DFT results

* Cu2SiSe2S (space group No. 36): r2SCANh theoretical E_g 1.85 eV
* Ga10Ge2O19 (space group No. 36): r2SCAN meta-GGA volume 12.2 A^3/atom
* Zr4AlN2 (1 3 0) (space group No. 63): r2SCAN meta-GGA workfunction 3.63 eV
* ThIr2Si2 (1 0 0) (space group No. 129): r2SCAN meta-GGA surface energy σ 1.81 J m-2
* BaPt (space group No. 225): r2SCAN meta-GGA ΔE_f -0.75 eV per atom
* TiFeGe2 (space group No. 55): r2SCAN meta-GGA rigidity modulus 79 GPa, elastic modulus (E) 198 GPa
* YbSn (space group No. 123): r2SCAN+rVV10 rigidity modulus 32 GPa, elastic modulus (E) 80 GPa
* Cu4Al3 (space group No. 148): RPBE RPBE-calculated nitrogen adsorption energy ΔE_N* -0.08 eV
* Hg2ZnTe3 (space group No. 9), Va_Hg^{0}: r2SCAN+rVV10 vacancy-induced change in total magnetic moment 0.00 μ_B
* CaCu2Ga3 (space group No. 191): r2SCAN meta-GGA volume 16.5 A^3/atom
* Ba6La2Ga4O15 (space group No. 9): r2SCAN meta-GGA ΔE_f -2.83 eV per atom
* Hf2TiN (space group Immm), (103) surface: r2SCAN+rVV10 workfunction 3.85 eV
* Bi2O2(SO4) (space group No. 15), P_S: r2SCAN, against HSE06's band edges acceptor charge transition level referenced to the VBM 0.57 eV, ionization energy of the deepest defect level, measured from the nearer band edge 0.57 eV
* KCu2NbSe4 (space group Ama2), (010) surface: r2SCAN meta-GGA ionization energy 4.57 eV
* TbTeI (0 1 3) (space group No. 59): r2SCAN+rVV10 surface energy σ 0.24 J m-2
* Cu2CdSnTe3Se (space group No. 8): the study of doping limits (r2SCAN+rVV10, against HSE06's band edges) n-type doping limit below the CBM 0.19 eV, p-type pinning energy relative to the VBM -0.05 eV
* Li2SrP2 (space group I4/mmm): Slack's formula on r2SCAN's elastic constants lattice thermal conductivity estimated with the Slack equation at 300 K 30.8 W/mK
* Mg2RhGe2 (space group C2/m): r2SCAN meta-GGA rigidity modulus 32 GPa, elastic modulus (E) 86 GPa
* Ca7Cu16MnS16 (10-10) (space group No. 164): r2SCAN meta-GGA surface energy σ 0.75 J m-2
* Mn7GeN2 (space group P4/mmm): r2SCAN meta-GGA volume 12.7 A^3/atom
* Y2C3 (space group I-43d), (310) surface: r2SCAN meta-GGA surface energy σ 1.21 J m-2
* perovskite gadolinium orthochromite: r2SCAN+U B_0 203 GPa
* CaLaSn2 (space group No. 59): r2SCAN meta-GGA ΔE_f -0.83 eV per atom
* Cd4Te3Se (space group No. 25): r2SCAN+rVV10 calculated density 5.74 g/cm³, E_hull (compound itself excluded from the hull) 8 meV atom⁻¹, cohesive energy 2.50 eV per atom
* Sc2ZnGa5 (space group No. 123): r2SCAN meta-GGA mean specific surface energy of the Wulff polyhedron 1.206 J m-2, surface area fraction of the dominant form on the equilibrium crystal shape 35 %, ECS flatness 1, equilibrium crystal shape (ECS) elongation 1.04, ECS sphericity 0.96, ΔE_f (5 nm particle) -0.357 eV per atom
* Ni3P-type Ta3Ge: r2SCAN meta-GGA calculated density 14.82 g/cm³, E_hull (compound itself excluded from the hull) 19 meV atom⁻¹, cohesive energy 7.20 eV per atom, density of states at the Fermi level 0.62 per eV per atom [measured: density 14.83 g/cm³ (Fe3P type, X-ray density, X-ray powder diffraction)]
* Cu2CdSnTeSe3 (space group No. 8): r2SCAN+rVV10 ΔE_f -0.38 eV per atom
* CuAu-I-type MnPd: r2SCAN meta-GGA maximum atomic magnetic moment μ_max 4.12 μ_B, μ_0M 0.00 T, Fermi-level spin polarization magnitude 0.00 %, energy by which FM order is favored over the best competing order -162 meV per magnetic atom [measured: MnPd (CuAuI type, P4/mmm): ordered moment 4.4 μB (for Mn, 298 K, neutron diffraction)]
* Zn2GeON2 (space group P63mc): r2SCAN meta-GGA volume 11.5 A^3/atom
* Ca2Pt3O8 (space group No. 166): HSE06 hybrid DFT theoretical minimum vertical gap between the valence and conduction bands 3.08 eV
* Sc2NiSi3 (space group No. 69): r2SCAN meta-GGA ΔE_f -0.77 eV per atom
* CaBeSi2N4 (space group No. 82): TASK theoretical TASK lowest direct band gap minus fundamental band gap 0.21 eV